{"compound": "cubic ScHfAl₄", "space_group": "F-43m", "method": "r2SCAN", "optical reflectivity at a wavelength of 589 nm [%]": 63.84, "n at 589 nm": 4.237, "imaginary refractive index (589 nm)": 4.410, "n at 193 nm": 1.266, "imaginary refractive index (193 nm)": 2.646}
{"compound": "Mn3Ag5", "space_group": "P2/m", "method": "PBEsol", "speed of sound (shear waves, polycrystal) [km/s]": 1.970, "Debye temperature from elastic constants [K]": 263.1}